amorphous HfO2 with a surface OH density of 6.7 nm⁻², C atom (bonded to H, O and 2 C) of intact adsorbed AlMe2(OiPr), coverage 0.84 per nm² by r2SCAN+rVV10 (remark: one small patch, and a learned potential made the glass) -> bonded C–H distance 1.09 Å, bonded C–O distance 1.43 Å, bond distance R(C–C) 1.52 Å, Δz above the uppermost heavy atom of the adsorbate-free surface -0.6 Å
free-standing (011) slab of polar orthorhombic (Pca21) Hf0.5Zr0.5O2 with 6 cation layers, polar axis c, Hf and Zr in alternate planes, with 1 × (OH⁻ added on the positive face and H⁺ added on the negative face) per 37 Å² cell by PBEsol on r2SCAN+rVV10 geometries (remark: not checked against measurements; sensitive to the arrangement of H) -> electron potential energy in vacuum outside the positive polar surface minus that outside the negative one 0.97 eV
underdense amorphous InGaZnO4 of density 4.75 g/cm³, O atom (of a hydroxyl; neighbours Ga at 1.98 Å (which has 4 O), In at 2.32 Å (5 O); H at 0.962 Å; 0.96 Å from the defect) at interstitial H (charge -1; as a hydroxyl; nearest metals Ga at 2.6 Å, In at 2.9 Å, In at 3.0 Å, Ga at 3.8 Å and Zn at 3.8 Å) by HSE06 on r2SCAN geometries (remark: such values missed their lab check; a learned potential made the glass; metals trap two of the electrons, and in HSE06 such forms are almost never as stable as charge +1) -> ¹⁷O C_Q -7.87 MHz, quadrupolar asymmetry 0.53
wurtzite Al0.75Sc0.25N with La on 2.08% of the cation sites, stress-free, one quasi-random Al35Sc12LaN48 cell by HSE06 (remark: this method missed its lab check) -> computed band gap (counting any defect levels) 4.5 eV
gas-phase dissociative ionization e⁻ + ZnCl(hmds) → ZnCl⁺ + hmds + 2 e⁻, hmds: bis(trimethylsilyl)amido by ωB97M-V//ωB97X-D3(BJ) (remark: not checked against measurements) -> thermochemical threshold at 0 K 12.81 eV
amorphous mixed oxide of indium, gallium and zinc in the atomic proportions 1:4:1, Zn atom (bonded to 4 O at 1.87 to 2.07 Å), defect-free, quenched sample 1 by r2SCAN (remark: such values missed their lab check; a learned potential made the glass) -> ⁶⁷Zn quadrupole coupling constant (C_Q) 26.3 MHz, quadrupolar asymmetry 0.29
bare RuAl(110), Cl atom (in Cl3Hf; bonded to Hf, and to Ru of the surface) of reacted HfCl4 (split into Cl3Hf (on Al and Ru) and Cl (on Al and Ru)), coverage 1.00 per nm² by r2SCAN+rVV10 (remark: other products may be lower) -> bonded Cl–Hf distance 2.42 Å, Cl–Ru(surf) bond length 2.49 Å, Δz above the uppermost heavy atom of the adsorbate-free surface 2.6 Å
step in which surface-bound Al(CH3CH(CH2)CH3)2 and TiI4 react to leave Al(CH3CH(CH2)CH3)2I and TiI3 bound to the aluminum-terminated (110) face of gamma-TiAl by rev-vdW-DF2 (remark: this method missed its lab check; an adsorbed state has a lower form, perhaps behind a barrier; the program warned about an electronic state; close to its periodic image, so may depend on the cell's size; a lower minimum lies just before the saddle; no saddle was found on the path; the top lies below the separated reactants or products) -> energy barrier of the proposed pathway from the isolated adsorbed reactants -1.44 eV
Rh(CH2CHCH2)3(ads) → Rh(CH2CHCH2)2(CH2CHCH)(ads) + H(ads) on Rh(111) at a CH2CHCH2 precoverage of 3.2 nm⁻², 1.57 nm² cell by RPBE//rev-vdW-DF2 (remark: the reactant is unbound in this method, so this means little) -> transition-state energy relative to the adsorbed reactant 2.97 eV
gas-phase dissociation MeOH⁺ → CH2OH⁺ + H, parent molecule: methanol by ωB97M-V//ωB97X-D3(BJ) (remark: not checked against measurements) -> 0 K dissociation energy 0.93 eV
W (Pm-3n, no. 223), interstitial oxygen (O_i), under 1 bar of O2, if no compound forms by r2SCAN+rVV10 on rescaled r2SCAN geometries (remark: the same calculation in r2SCAN missed its lab check on heats of solution) -> log10 of the equilibrium concentration of dissolved O in atoms per host atom at 800 °C -2.8
Ge(100)-(2×1) with coadsorbed OH and H (one pair per dimer, all OH along one edge of the dimer row), band of the Ge-O stretch of OH bonded to Ge (4 modes per cell), 1.3 nm² cell by r2SCAN+rVV10 -> harmonic freq. (intensity-weighted avg.) 657 cm⁻¹, ν̃_harm with H replaced by ²H 644 cm⁻¹
interstitial O2 in amorphous InGaZnO_x (In:Ga:Zn = 3:1:1), at a site beside a void where it rests at charge 0 as a triplet O2 molecule, with O bonded to In at 2.59 Å, and O bonded to no metal by r2SCAN (remark: a learned potential made the glass; not checked against measurements, and a related check on crystals missed; one site in one model; in a larger cell the conduction band may take its electrons; includes a lasting rearrangement of the glass) -> E_CBM - E(0/2−) 0.15 eV
amorphous In-Zn oxide (In:Zn = 1:3), In atom (neighbours O at 2.13, 2.16, 2.22, 2.24, 2.29 and 2.32 Å; nearest metal Zn at 3.01 Å), defect-free, quenched sample 3 by r2SCAN (remark: not checked against measurements; a learned potential made the glass) -> initial-state In 1s binding energy relative to the average for indium in the defect-free film 0.08 eV
gaseous CoCp(CO), name: carbonyl(cyclopentadienyl)cobalt by CCSD(T)//ωB97X-D3(BJ) -> IE_v 7.59 eV
WC (P-6m2, no. 187), Li impurity, rich limits set by the pure elements or spontaneous vacancies, ignoring other compounds by RPBE on r2SCAN geometries (remark: the same calculation in r2SCAN missed its lab check) -> equilibrium activation energy for diffusion by the W vacancy mechanism, relative to its most stable site (W-rich limit) 9.74 eV, activation energy for W-vacancy-mediated diffusion at equilibrium under C-rich conditions, referenced to the most stable site 8.92 eV
H absorbed interstitially just under the (110) surface of Cu, 1.8 H atoms/nm², most stable site 2.15 to 4.3 Å deep by r2SCAN+rVV10 on rescaled rev-vdW-DF2 geometries (remark: the same calculation in rev-vdW-DF2 missed its lab check on pure metals) -> E_abs(H) vs. ½ H2(g) (exothermic if < 0) 0.45 eV, E_rel with respect to H_ads 0.67 eV
gaseous Sn(NHMe)4⁺, doublet, cation of: tetrakis(methylamido)tin by ωB97X-D3(BJ) -> net atomic charge of tin in the Hirshfeld scheme 0.75 e, least positive Hirshfeld charge on one methylamido ligand -0.05 e, most positive Hirshfeld charge on one methylamido ligand 0.40 e, Hirshfeld spin on Sn 0.03, lowest Hirshfeld spin population on one methylamido ligand 0.00, highest Hirshfeld spin population on one methylamido ligand 0.95
amorphous In-Ga-Zn oxide (In:Ga:Zn = 1:3:2), O atom (bonded to 2 Ga and 1 Zn; 3.58 Å from the defect) at an O vacancy holding one H (charge -1; as H on metal; the missing O was bonded to 2 In and 1 Ga; nearest metals In at 1.4 Å, In at 1.8 Å, Ga at 2.3 Å, Zn at 3.4 Å and Zn at 3.4 Å) by HSE06 on r2SCAN geometries (remark: such values missed their lab check; a learned potential made the glass; metals trap two of the electrons, and in HSE06 such forms are almost never as stable as charge +1) -> ¹⁷O C_Q 5.71 MHz
zinc-blende InP (F-43m), Er on In's site, neutral by r2SCAN -> Er displacement from the ideal lattice site 0.01 Å
amorphous In-Ga-Zn oxide (In:Ga:Zn = 2:1:1), O atom (neighbours Ga at 1.91 Å (which has 5 O), In at 2.08 Å (4 O), In at 2.25 Å (6 O), In at 2.43 Å (5 O); 3.39 Å from the defect) at an O vacancy holding one H (charge +1; as H on metal; the missing O was bonded to 3 In and 1 Zn; nearest metals In at 1.9 Å, In at 2.2 Å, In at 2.3 Å, Ga at 3.5 Å and Zn at 3.5 Å) by r2SCAN (remark: not checked against measurements; a learned potential made the glass; includes a lasting rearrangement of the glass; without the cell's charged background, about 0.2 eV higher per unit of positive charge; with the core hole its sign may differ) -> initial-state O 1s binding energy relative to the average for oxygen in the defect-free film 0.91 eV, ΔE_B(O 1s, initial state) with respect to the same site in the defect-free cell 0.41 eV
thermal atomic layer deposition of Ir on Ir(111) from IrH(PF3)4 and (CH3)3CNH2, with IrH(PF3)4 dosed first, doses: 10 Pa for 2 s then 100 Pa for 10 s, with 5 s purges by a mean-field microkinetic model on r2SCAN+rVV10//rev-vdW-DF2 (worse than guessing on published processes) (remark: this model missed its lab check; no growth of Ir, with solid C favoured; that may be false, as this functional puts deposition too far uphill) -> net areal density of Ir atoms added per cycle at 100 °C 0.00 atoms/nm², net areal density of Ir atoms added per cycle at 200 °C 0.00 atoms/nm², net areal density of Ir atoms added per cycle at 300 °C 0.0050 atoms/nm²
first-order saddle point on the gas-phase ligand-exchange pathway from Al(CH3)2Cl + SiCl4 to Al(CH3)Cl2 + SiCl3CH3, singlet path by ωB97X-D3(BJ) -> magnitude of the imaginary wavenumber 174 cm⁻¹, Al–Si bond length (additional bond between the reactants) 2.93 Å, MBO(Al–Si) for the additional bond between reactants 1 and 2 0.12, Hirshfeld group charge Q of the atoms originating from the first reactant -0.05 e
free pair of neutral titanium and lead atoms, lowest electronic state found, head-on collision, by centre-of-mass energy by scalar-relativistic CCSD(T) (remark: not checked against measurements; lacks spin-orbit coupling, which matters here) -> closest-approach distance at 1 eV 2.136 Å, closest-approach distance at 3 eV 1.954 Å, closest-approach distance at 30 eV 1.472 Å, closest-approach distance at 100 eV 1.164 Å
one Pd atom on free-standing monolayer 1H-MoS2 with a 21.8° tilt boundary of pentagons and heptagons, with S-S bonds, where it lands, in a periodic sheet of 120 atoms by HSE06+rVV10 on r2SCAN+rVV10 geometries (remark: the cell has a second, opposite boundary; the spin state depends on the k-mesh) -> top filled electronic level, measured from the vacuum level on the side where the atom sits -5.81 eV, lowest unoccupied molecular orbital (LUMO) energy with respect to the vacuum on the atom's side of the sheet -5.41 eV
a CuInP2S6-type monolayer of CuInP2S6, at -2% biaxial strain, relaxed from a polar start, dipole pointing up by PBEsol with spin-orbit coupling (remark: not checked against measurements) -> absolute Γ-point VBM position (referenced to the vacuum above) -5.644 eV, E_CBM at Γ w.r.t. the vacuum above the top surface -3.850 eV
a-In-Ga-O (cation ratio In:Ga = 1:2), O atom (bonded to 3 Ga; to 1 In and 2 Ga without the defect; 2.05 Å from the defect) at interstitial H (charge -1; as a hydroxyl; nearest metals In at 2.6 Å, In at 2.7 Å, Ga at 2.9 Å, Ga at 3.0 Å and Ga at 3.2 Å) by HSE06 on r2SCAN geometries (remark: such values missed their lab check; a learned potential made the glass; metals trap two of the electrons, and in HSE06 such forms are almost never as stable as charge +1; includes a lasting rearrangement of the glass) -> ¹⁷O C_Q 4.69 MHz
zincblende SiGe, selenium dopant on a silicon site (Se_Si), an ordered alloy, net spin 0 μB at charge +2 and 1 μB at charge +1 by DD-r2SCAN (remark: such barriers missed their lab check, and real ones can be far lower) -> height of the crossing point above the initial-state minimum in the configuration coordinate diagram, hole capture at q = +1 0.82 eV, Marcus activation energy for hole capture by the defect in charge state +1 0.76 eV
gaseous W(CO)4(PH3)⁻, doublet, anion of: tetracarbonyl(phosphine)tungsten by ωB97X-D3(BJ) -> maximum C–W–P valence angle 180 deg
amorphous In-Ga-Zn oxide (In:Ga:Zn = 2:2:1), O atom (bonded to 2 In and 1 Ga at 1.97 to 2.21 Å), defect-free, quenched sample 5 by HSE06 on r2SCAN geometries (remark: such values missed their lab check; a learned potential made the glass) -> ¹⁷O C_Q 1.38 MHz
SiH3(NEt2) adsorbed on α-quartz SiO2(0001) with 9.7 geminal silanols per nm², coverage 0.70 per nm², intact by rev-vdW-DF2//r2SCAN+rVV10 (remark: the same calculation in r2SCAN+rVV10 missed its lab check) -> adsorption energy (negative if bound) -0.65 eV
5-layer-thick MoS2 film stacked AbA-BaB-AcA-CbC-BcB, sites lettered from the bottom, anions in capitals by rev-vdW-DF2 with spin-orbit coupling (remark: not checked against measurements) -> mean on-site electrostatic potential of layer 2 with respect to that of layer 1 (layers labeled from the bottom) 9.0 mV, mean on-site electrostatic potential of layer 3 with respect to that of layer 2 (layers labeled from the bottom) -61.6 mV, mean on-site electrostatic potential of layer 4 with respect to that of layer 3 (layers labeled from the bottom) -63.5 mV, mean on-site electrostatic potential of layer 5 with respect to that of layer 4 (layers labeled from the bottom) -10.3 mV